Simulation summary

r2SCAN gives Li6Ni2CuN3 (R-3) a shear modulus of 46 GPa and a Young's modulus of 116 GPa.

r2SCAN gives Mg8VO9 (P-31m) a shear modulus of 131 GPa and a Young's modulus of 313 GPa.

r2SCAN gives β-MnO2 (P42/mnm) a shear modulus of 119 GPa and a Young's modulus of 308 GPa.